First-principles data

compound, symmetry, system, method, computed band gap Eg [eV]
Al1 As1 In2 P2, P3m1, "-4.5% biaxial strain in the (0001) plane, other dimensions held", TM, 1.10
ordered Hg0.75Zn0.25Se, R3m, -, optB86b-vdW+U, 0.00